Crystal & Symmetry & System & Theory & Remark & Result \\
\hline
amorphous Ga-Zn oxide (Ga:Zn = 1:5) & - & Ga atom (bonded to 4 O; 3.93 Å from the defect) at an O vacancy holding one H (charge -1; as H on metal; the missing O was bonded to 4 Zn; nearest metals Zn at 1.6 Å, Zn at 1.7 Å, Zn at 1.7 Å, Zn at 2.2 Å and Zn at 3.5 Å) & r²SCAN & not checked against measurements; a learned potential made the glass; metals trap two of the electrons, and in HSE06 such forms are almost never as stable as charge +1; without the cell's charged background, about 0.2 eV higher per unit of positive charge; with the core hole its sign may differ & initial-state Ga 1s core-level shift (CLS) from the mean Ga binding energy in the defect-free film 0.31 eV; initial-state Ga 1s core-level binding energy shift relative to the same atom in the defect-free structure 0.21 eV \\
protonolysis reaction RhCl(PF3)2(g) + H2O2(g) → Rh(OOH)(PF3)2(g) + HCl(g) & - & - & collision-limit rate theory on ωB97M-V//ωB97X-D3(BJ) & this method missed its lab check on rates; no saddle was found, and the real rate may be far lower & upper bound on log₁₀(k_∞/k_coll) at 100 °C -5.2; upper bound on log₁₀(k_∞/k_coll) at 200 °C -4.4; upper bound on log₁₀(k_∞/k_coll) at 300 °C -3.8; upper bound on log₁₀(k_∞/k_coll) at 400 °C -3.4 \\
gas-phase protolysis Ru(MeCp)2 + HI → Ru(MeCp)I + MeCpH & - & MeCpH: 1-methylcyclopentadiene & transition-state theory with Eckart tunneling on PBE0-D3(BJ)//ωB97X-D3(BJ) & the same calculation in ωB97M-V missed its lab check on rates & log10 rate constant (cm3 molecule-1 s-1, 100 °C, high-P limit) -28.9; log10 rate constant (cm3 molecule-1 s-1, 200 °C, high-P limit) -24.3; log10 rate constant (cm3 molecule-1 s-1, 300 °C, high-P limit) -22.2; log10 rate constant (cm3 molecule-1 s-1, 400 °C, high-P limit) -20.8 \\
polar o-Hf0.5Zr0.5O2 co-doped with cation-site Sc (3.12%) and anion-site H (1.56%) & - & stress-free, one quasi-random Zr16Hf15ScO63H cell, uniform polarization reversal with oxygen crossing the cation planes, through Pbcm & PBEsol & the same calculation in r2SCAN+rVV10 missed its lab check; real films switch at far lower fields & E_c,int from the path's maximum slope, forward direction 15.6 MV/cm; intrinsic switching field from the maximum slope of the energy path, backward 15.6 MV/cm \\
amorphous indium zinc oxide with an atomic In:Zn ratio of 1:2 & - & O atom (bonded to 2 In and 2 Zn; 2.46 Å from the defect) at an O vacancy holding two H (charge 0; as two H on metals; the missing O was bonded to 2 In and 2 Zn; nearest metals In at 2.1 Å, Zn at 2.2 Å, Zn at 2.4 Å, In at 2.8 Å and Zn at 3.0 Å) & r²SCAN & such values missed their lab check; a learned potential made the glass; includes a lasting rearrangement of the glass; the sign means little, as η is near 1 & C_Q (e²qQ/h) of ¹⁷O 1.14 MHz; quadrupole asymmetry parameter η 0.96 \\
Rh(CH2CHCHCH2)Cp adsorbed on Rh(211) precovered with 7.9 O per nm² & - & 1.78 nm² cell & rev-vdW-DF2 & - & sum of net atomic Bader charges over the adsorbate 0.33 e; work function shift upon adsorption -0.65 eV; highest harmonic vibrational frequency of the adsorbate 3144 cm-1 \\
cubic cobalt disilicide & Fm-3m, No. 225 & freestanding 1.24 nm (100) film, 9 atomic layers, both faces Si-terminated, with 7.1 O atoms/nm² adsorbed in an ordered layer on the top face, 300 K, current along [001] & PBEsol on rescaled r2SCAN geometries & not checked against measurements & ballistic conductance per unit width 9.37 G₀/nm; specific ballistic conductance G_b/A 0.586 ×10¹⁵ S/m²; (G_bal/A)/(G_bal/A)_bulk 0.727; CRTA conductivity divided by the bulk value at identical τ 0.453; majority-spin ballistic conductance fraction G_maj/(G_maj + G_min) 51 %; ballistic conductance relative to the clean film along the same crystal direction 0.629 \\
bilayer of HfSSe (S-Hf-Se from the bottom) in AbC CbA stacking & - & sites lettered from the bottom, anions in capitals & optB86b-vdW & not checked against measurements; sensitive to the choice of valence shells & energy measured from that of the AbC AcB stacking sequence 61.06 meV per unit cell; interlayer gap Δz between the interfacial atomic planes 3.567 Å \\
amorphous gallium zinc oxide with an atomic Ga:Zn ratio of 1:1 & - & Zn atom (bonded to 4 O; 3.67 Å from the defect) at interstitial H (charge -1; as a hydroxyl; nearest metals Ga at 2.5 Å, Zn at 2.6 Å, Zn at 2.7 Å, Ga at 2.7 Å and Ga at 3.6 Å) & LAK on r2SCAN geometries & such values missed their lab check; a learned potential made the glass; metals trap two of the electrons; includes a lasting rearrangement of the glass & C_Q(⁶⁷Zn) -14.3 MHz \\
monoclinic gallia & - & lithium–zirconium complex (Li_Ga–Zr_Ga), in its lowest form at each charge & HSE06 & the supercell may bias an open shell's anisotropy; not checked against measurements & ΔE_f (q = 0) at a hydrostatic volume change ΔV/V_0 = -1.5% 143 meV; ΔE_f (q = 0) at a hydrostatic volume change ΔV/V_0 = +1.5% -152 meV; E_form(ε_biax = -2%) − E_form(ε_biax = 0), (001) plane, q = 0 343 meV; E_form(ε_biax = +2%) − E_form(ε_biax = 0), (001) plane, q = 0 -420 meV; change in defect formation energy at -1% strain under uniaxial stress along [100], charge state 0 63 meV; change in defect formation energy at +1% strain under uniaxial stress along [100], charge state 0 -66 meV \\
gas-phase protolysis Ru(CH3)Cp(CO)2 + N2H4 → Ru(NH2NH)(CH3)(CO)2 + CpH & - & - & transition-state theory with Eckart tunneling on ωB97M-V//ωB97X-D3(BJ) & this method missed its lab check on rates & log₁₀ reaction probability per collision (100 °C, high-pressure limit) -21.2; log₁₀ reaction probability per collision (200 °C, high-pressure limit) -18.0; log₁₀ reaction probability per collision (300 °C, high-pressure limit) -15.8; log₁₀ reaction probability per collision (400 °C, high-pressure limit) -14.3 \\
AbbA BccB-stacked parallel GaS bilayer & - & at +2% biaxial strain, sites lettered from the bottom, anions in capitals & r2SCAN+rVV10 & not checked against measurements & interlayer gap Δz between the interfacial atomic planes 3.169 Å; Δφ (electrostatic potential in vacuum, above minus below) -4.8 mV; rigid-layer shear (C) mode frequency 16.6 cm-1; layer-breathing phonon frequency with the layers treated as rigid 29.8 cm-1; difference in mean electrostatic potential at the atomic sites (upper layer minus lower) -5.5 mV; sheet density of electrons donated by the lower layer to the upper layer 0.45 ×10¹² cm⁻² \\
amorphous indium zinc oxide with an atomic In:Zn ratio of 1:5 & - & Zn atom (bonded to 4 O and 1 H; to 5 O without the defect; 2.19 Å from the defect) at interstitial H (charge -1; as H on metal; nearest metals Zn at 1.6 Å, In at 1.9 Å, Zn at 2.2 Å, Zn at 3.1 Å and In at 3.2 Å) & r²SCAN & such values missed their lab check; a learned potential made the glass; usually not the lowest form at this charge; includes a lasting rearrangement of the glass & C_Q(⁶⁷Zn) -20.0 MHz; quadrupole asymmetry parameter η 0.60 \\
cubic dysprosium(III) oxide & Ia-3, No. 206 & beryllium on the dysprosium site, on the 8a site with 6 O neighbours at a mean 2.28 Å & r²SCAN & this charge state isn't settled & shortest Be–O bond length, q = +3 1.65 Å; magnitude of the Be displacement from its lattice site for defect charge +3 0.92 Å; shortest Be–O bond length, q = +2 1.67 Å; magnitude of the Be displacement from its lattice site for defect charge +2 0.84 Å; shortest Be–O bond length, q = 0 1.60 Å; magnitude of the Be displacement from its lattice site for defect charge 0 1.06 Å \\
amorphous SiO2 with 4.1 Si-CH3 per nm² & - & recoil ejection of Si from the surface, kick along the outward normal to the Si atom, which has 4 Si-O bonds to the surface and lies 5.60 Å below the highest atom, 1.45 nm² cell at 0 K, one trajectory after a recoil of 28.22 eV & r2SCAN molecular dynamics & a learned potential made the glass & kinetic energy of Si along the surface normal at t = 117.99 fs 1.27 eV; kinetic energy of Si along the surface normal at t = 135.99 fs 1.15 eV \\
bare WC(0001), ending in W & - & ordered monolayer of the phosphonic acid C18H39O3P (R-PO(OH)2 → RPO3H* + ½ H2, R = octadecyl) & optB88-vdW on rev-vdW-DF2 geometries & this kind of calculation missed its lab check & most favourable monolayer density in terms of energy per molecule (of 3.42, 3.9 and 4.55) 4.55 molecules/nm² \\
EtSH adsorbed on fluorinated rutile GeO2(110), with 5.6 terminal F and 5.6 bridging F per nm² & - & coverage 0.93 per nm², intact & rev-vdW-DF2//r2SCAN+rVV10 & not checked against measurements; the gap nearly closes, so it's sensitive to the cell and method; depends on the slab's thickness & E_ad (negative values indicate attraction to the surface) -0.56 eV \\
amorphous phase of In-Ga-Zn-O with 3:1:1 cation stoichiometry & - & nearest metal to an H on metal at an O vacancy holding two H (charge 0) & LAK on r2SCAN geometries & such values missed their lab check; a learned potential made the glass; some sites aren't minima in HSE06; some sites include a lasting rearrangement of the glass & average magnitude of C_Q(⁶⁷Zn) over 7 such Zn sites 16.2 MHz; unsigned ⁶⁷Zn QCC (C_Q), min. over 7 Zn sites 9.7 MHz; ⁶⁷Zn C_Q magnitude (max of 7 Zn sites) 21.6 MHz; spread (1 s.d.) in the absolute value of the nuclear quadrupole coupling constant C_Q of ⁶⁷Zn among 7 sites where the atom is zinc 4.8 MHz \\
c-boron nitride & - & hydrogen on the nitrogen site, neutral, H relaxed off the site & HSE06 & from a small supercell, whose images affect the defect strongly; rough, as a distortion around the defect is nearly unstable & H–B stretching force constant for the nearest B among the neighbors of H and of its initial site 30.5 eV/Å²; H–B bond-stretching force constant (2nd to 4th closest B atoms among the neighbours of H and of its original site) 1.2 eV/Å² \\
amorphous gallium zinc oxide with an atomic Ga:Zn ratio of 2:1 & - & Zn atom (neighbours O at 2.04, 2.06, 2.09, 2.16 and 2.19 Å; nearest metal Ga at 2.93 Å; 5.68 Å from the defect) at an O vacancy holding one H (charge 0; as H on metal; the missing O was bonded to 2 Ga and 1 Zn; nearest metals Ga at 1.8 Å, Ga at 2.0 Å, Zn at 2.4 Å, Ga at 3.6 Å and Ga at 3.6 Å) & HSE06 on r2SCAN geometries & a learned potential made the glass; it may ionize in a larger cell; this form is never the stable one in HSE06 & s-like net spin within the atom's PAW radius 0.008 electrons; p component of the local spin magnetization in the PAW sphere 0.004 electrons; n_d↑ − n_d↓ in the atom's PAW sphere 0.001 electrons \\
AlAs(110) surface without adsorbates & - & reaction AsH2C(CH3)3(g) → AsH2* + C(CH3)3* (dissociative adsorption; AsH2 goes to the As atom and C(CH3)3 to the Al atom) at two bonded surface atoms (bare Al and bare As), 1.36 nm² cell & rev-vdW-DF2//r2SCAN+rVV10 & not checked against measurements & energy of adsorption before reaction, with negative values for bound states -1.00 eV; reaction energy from separated reactants to product -0.81 eV \\
zinc(II) oxide & - & gallium–vacancy complex (Ga_Zn–Va_O), net spin 0 μB at charge +3 and 1 μB at charge +2, in a metastable form at charge +2 & DD-r2SCAN + one-dimensional multiphonon theory with HSE06 coupling & one charge is never the lowest (negative U); the pair isn't bound at some charges; from an extrapolated curve; near or past the s-wave limit, so it only shows fast capture; such values missed their lab check badly, and real capture can be far faster & σ_n(T = 300 K) for direct multiphonon capture of an electron at a defect of charge +3 2.8e-11 cm² \\
amorphous indium zinc oxide with an atomic In:Zn ratio of 5:1 & - & O atom (bonded to 3 In and 1 Zn; 2.25 Å from the defect) at an O vacancy holding two H (charge 0; as two H on metals; the missing O was bonded to 2 In and 1 Zn; nearest metals Zn at 1.9 Å, In at 2.2 Å, In at 2.4 Å, Zn at 3.2 Å and In at 3.4 Å) & r²SCAN & such values missed their lab check; a learned potential made the glass; the structure isn't a minimum in HSE06 & C_Q (e²qQ/h) of ¹⁷O 4.42 MHz; quadrupole asymmetry parameter η 0.53 \\
orthorhombic molybdenum mononitride & Pnma, No. 62 & bromine interstitial migration, at rest Br takes a site of N and pushes that atom out, in the fastest direction, along [010], under 1 bar of Br2, as if the solution stayed dilute and no compound formed & PBEsol + harmonic transition-state theory on rescaled r2SCAN geometries and vibrations & not checked against measurements; the defect's cell may have distorted, which slightly raises its energy; the small cell strains the interstitial, raising its energy; the small cell strains the saddle, raising its energy; the barrier along one axis is at rougher settings; one hop wasn't confirmed by a DFT saddle, so a barrier may be higher; a lower path may have been missed & log10 permeability in atoms/(m·s) at 100 °C -158.1; log10 permeability in atoms/(m·s) at 400 °C -80.3; log10 permeability in atoms/(m·s) at 800 °C -44.1 \\
TiAlN2 & I41/amd & Nb on Al's site, an ordered alloy & optB86b-vdW on r2SCAN geometries & not checked against measurements & heat of solution of niobium (references: bulk Nb and bulk Al) -0.28 eV \\
tetragonal barium titanium oxide & P4mm, No. 99 & gold on the titanium site, in the growth that favours it most, with chemical potentials relative to the elements of 0 eV for Au and -8.88 eV for Ti & r2SCAN with HSE06 band edges & the perfect host is probably unstable at 0 K; not checked against measurements & formation energy E_f of the defect with charge +1 for a Fermi level at the top of the valence band 0.72 eV; formation energy E_f of the defect with charge 0 for a Fermi level at the top of the valence band 2.13 eV; formation energy E_f of the defect with charge -1 for a Fermi level at the top of the valence band 3.49 eV; formation energy E_f of the defect with charge -2 for a Fermi level at the top of the valence band 5.74 eV; formation energy E_f of the defect with charge -3 for a Fermi level at the top of the valence band 8.45 eV; formation energy with the Fermi level at midgap 1.83 eV \\
trigonal zirconium(IV) sulfide & P-3m1, No. 164 & 1T polytype, in shear on (0001) along [2-1-10], other stresses relaxed & r2SCAN+rVV10 & the indices depend on the axes' setting, which may be turned 180° about c from the usual one & shear component of the Cauchy stress at an imposed shear strain of 1.4% 0.14 GPa; shear component of the Cauchy stress at an imposed shear strain of 3.5% 0.31 GPa; shear component of the Cauchy stress at an imposed shear strain of 5.2% 0.43 GPa; shear component of the Cauchy stress at an imposed shear strain of 6.1% 0.46 GPa; shear component of the Cauchy stress at an imposed shear strain of 7% 0.49 GPa; shear component of the Cauchy stress at an imposed shear strain of 8.7% 0.51 GPa \\
water-induced Ge–Si bond scission in aqueous GeH2(SiH3)-SiH3 (a molecular model of SiGe) & - & no further explicit waters, etchant at 1 mol/L, direct path with no adduct & r2SCAN-D4/SMD//B3LYP-D4 & this method missed its lab check & reactant-complex free energy at 25 °C, referenced to the free reactants 10.0 kJ/mol; transition-state free energy relative to infinitely separated reactants at 25 °C (Ge–O bond forms as Ge–Si bond breaks, with H transfer) 210.3 kJ/mol; ΔG_PC relative to isolated reactants (T = 25 °C) 26.4 kJ/mol \\
diffusion of the pair of substitutional As and a vacancy on Si sites along the coincidence interface of tetragonal WSi2(110) with Ti-terminated TiN(111) & - & matched at 4:9 surface cells, rotated by 0.2°, TiN strained by 1.2% and 0.4% & RPBE & the same calculation in r2SCAN missed its lab check; an idealized interface & segregation energy relative to the same defect in bulk WSi2 (negative = favourable) -0.89 eV \\
gallium(III) phosphide & - & tellurium–vacancy complex (Te_P–Va_P), in its lowest form at each charge & HSE06 & not checked against measurements & ΔE_f (q = 0) at a hydrostatic volume change ΔV/V_0 = -1.5% -47 meV; ΔE_f (q = 0) at a hydrostatic volume change ΔV/V_0 = +1.5% 32 meV; strain-induced change in formation energy of the defect in charge state 0, most favourable orientation, (001) biaxial strain of -2% -488 meV; strain-induced change in formation energy of the defect in charge state 0, most favourable orientation, (001) biaxial strain of +2% -140 meV; strain-induced shift in formation energy for the lowest-energy defect orientation, uniaxial stress along [110], -1% strain, q = 0 -124 meV; strain-induced shift in formation energy for the lowest-energy defect orientation, uniaxial stress along [110], +1% strain, q = 0 -53 meV \\
amorphous indium zinc oxide with an atomic In:Zn ratio of 1:3 & - & Zn atom (bonded to 4 O; to 5 O without the defect; 1.95 Å from the defect) at an O vacancy (charge +2; the missing O was bonded to 4 Zn; nearest metals Zn at 1.8 Å, Zn at 1.9 Å, Zn at 2.0 Å, Zn at 2.1 Å and Zn at 3.0 Å) & r²SCAN & such values missed their lab check; a learned potential made the glass & C_Q(⁶⁷Zn) -17.6 MHz; quadrupole asymmetry parameter η 0.68 \\
rock salt AlN with In on 12.5% of the cation sites and Gd on 12.5% of the cation sites & - & stress-free, one quasi-random Al36In6Gd6N48 cell & r²SCAN & the same calculation in r2SCAN+rVV10 missed its lab check & ΔE vs. wurtzite (B4) 486.1 meV per formula unit \\